{"compound": "Nb-doped MgZnO2 (Pmc2₁), 12.5% Nb_Zn, 2.6×10²¹ cm⁻³", "system": "long-range-ordered alloy, q = 0 dopant with periodic images, r2SCAN lattice of the undoped host, site point group m, no SOC", "method": "TASK on r²SCAN geometries", "remark": "not checked against measurements; the host is distorted throughout the cell; another form is close in energy, and other methods may prefer it", "VBM energy of the doped crystal relative to the pristine VBM, after alignment at the host cores [eV]": -0.207, "Bloch character retained by the valence band edge [%]": 63, "niobium character of the valence band edge [%]": 0.3, "VBM spin splitting (minority − majority) [eV]": 0.003}
{"compound": "single Ne atom on freestanding graphene with one C monovacancy", "method": "transition-state theory on rev-vdW-DF2 on r²SCAN+rVV10 geometries", "remark": "not checked against measurements; a lower path may be missing; rough, by a factor of ten or more; no tunnelling", "decadic logarithm of the sheet penetration rate (s⁻¹ per opening, from free gas at 1 bar, 25 °C)": -106.9, "decadic logarithm of the sheet penetration rate (s⁻¹ per opening, from free gas at 1 bar, 400 °C)": -44.0}